- Ag3Sn2Si3P6 [I-43m], temperature: 900, bands: hse06, carriers: holes, doping: 19: r2SCAN's bands fitted to HSE06's (with spin-orbit coupling) HSE06 band gap of the underlying bands, including spin–orbit coupling 0.49 eV
- LaYO2(O2) [#8]: DD-r2SCANH with spin-orbit coupling computed bandgap energy 6.5 eV
- W2ReC3 [#187]: r2SCAN meta-GGA E_f -0.1 eV atom⁻¹
- Ba2Mn3GaGeAs3 [P1]: r2SCAN meta-GGA E_f -0.8 eV atom⁻¹
- CuTi2O5 [#15]: r2SCAN+U, Reuss's bound at 300 K Reuss bound on the bulk modulus at room temperature calculated with r²SCAN+U 165.4 GPa
- NbTe5 [#63], (041) face: r2SCAN+rVV10 WF 4.4 eV
- PtHf11S24 [P-31m]: HSE06+D3 E_f -1.6 eV atom⁻¹
- Ba2Mg3F10 [#12], temperature: 300: Boltzmann equation in PET-MAD, on a structure that the potential relaxed and DFT didn't fractional contribution of the wave-like channel to κph at room temperature from the BTE using a machine-learning potential (MLP) 37.00 %, fractional four-phonon scattering rate Γ4/Γ_tot of heat-carrying phonons at room temperature from the Boltzmann transport equation (BTE) using an ML interatomic potential 10.0 %, phonon mean free path at 50% cumulative lattice thermal conductivity at room temperature (BTE, machine-learning potential) 8.5 nm, phonon thermal conductivity along a at room temperature from the BTE with MLIP force constants 1.61 W m-1 K-1, lattice contribution to the thermal conductivity along b at room temperature (Boltzmann transport, ML interatomic potential) 2.15 W m-1 K-1, c-axis lattice thermal conductivity at room temperature from the Boltzmann transport equation with a machine-learned potential 1.32 W m-1 K-1
- OsTe3 [#58], (001) face: r2SCAN+rVV10 surface energy per unit area 0.7 J/m^2
- Nb2S3 [#166]: HSE06+D3 E_f -1.2 eV atom⁻¹
- Li2MgB4 [#166], spin-orbit: if heavy: r2SCAN with the coupling to phonons Sommerfeld coefficient γ (r2SCAN, SOC-corrected where applicable) 5.33 mJ/(mol K²)
- AlZr4S8 [#216]: r2SCAN+rVV10 total magnetic moment per atom 0.0 Bohr magnetons per atom
- CaMg4SnBi2 [#38]: AMSET without the carriers' screening of phonons (r2SCAN's bands fitted to HSE06's, with spin-orbit coupling) n-type carrier mobility at 900 K computed with AMSET 38 cm2/V·s, maximum n-type power factor at 900 K (AMSET) 23.2 μW/(cm K²), AMSET thermopower at n = 10¹⁹ cm⁻³ and T = 900 K -119 uV/K, peak n-type ZT at 900 K with an assumed lattice thermal conductivity 0.79, AMSET electron mobility along the second-best axis at 900 K 42 cm2/V·s, 1/τ_POP (electrons, pure crystal, 900 K) 126.9 per ps
- PtSiS [#160], temperature: 300: Boltzmann equation in r2SCAN+D4 isotropically averaged lattice contribution to the thermal conductivity at room temperature (vdW-corrected r2SCAN) 59.0 W m-1 K-1, lattice contribution to the thermal conductivity along the least conducting axis at room temperature, calculated by solving the BTE with the r²SCAN functional 44.77 W m-1 K-1, lattice thermal conductivity anisotropy ratio κ_max/κ_min at room temperature (BTE, r2SCAN) 1.48, ⟨Γ/ω⟩ (phonon BTE, r2SCAN, 300 K) 0.44 %, coherence fraction κC/(κP + κC) at room temperature from r2SCAN BTE calculations 0.14 %
- ilmenite-type NiMnO3 [#148]: r2SCAN+U max. atomic moment 2.57 Bohr magnetons, saturation magnetization 0.25 T, energetic preference for ferromagnetism over the lowest-lying alternative ordering -62.1 meV per magnetic atom [experimental value: ordered moment 2.2 μB (for Mn, neutron diffraction), saturation magnetisation 0.126 T (ilmenite, 298 K)]
- corundum-type Co2O3, temperature: 300: Boltzmann equation in r2SCAN+U average lattice thermal conductivity at room temperature (r2SCAN+U) 103.0 W m-1 K-1, r2SCAN+U BTE phonon thermal conductivity κph in the direction of poorest heat conduction at room temperature 96.74 W m-1 K-1, κL,max/κL,min at room temperature from the r²SCAN+U phonon BTE 1.19, mean fractional linewidth ⟨Γ/ω⟩ at room temperature from the r2SCAN+U phonon Boltzmann equation 0.26 %, κC/(κP + κC) at room temperature (r2SCAN+U phonon BTE) 0.17 %
- MgGeP2 [#115]: a fit to the RPA's screening (on r2SCAN's bands) inverse screening length μ 1.20 Å⁻¹
- LiBO2 [P21]: r2SCAN meta-GGA volumetric mass density 2.20 g/cm3, energy above the convex hull of competing phases 21 meV per atom, crystal binding energy relative to isolated atoms 5.90 eV atom⁻¹ [experimental value: LiBO2 (phase not stated): density 2.18 g/cm³ (298 K, monoclinic)]
- LiGe2Br5 [#44], (051) face: r2SCAN+rVV10 surface energy per unit area 0.2 J/m^2
- HgBeTe2 [#122]: r2SCAN meta-GGA bulk elastic modulus 49 GPa
- Fe7Sn [Im-3m], transition: Curie: r2SCAN linear response, Monte Carlo Curie temperature from linear-response exchange parameters 1614 K
- NiAs-type MgPo, (11-20) face: r2SCAN+rVV10 surface energy per unit area 0.5 J/m^2
- Li3BeGeP3 [#8], (11-1) face: r2SCAN meta-GGA surface energy per unit area 0.6 J/m^2
- MoO2 [#194]: HSE06 hybrid DFT computed bandgap energy 1.1 eV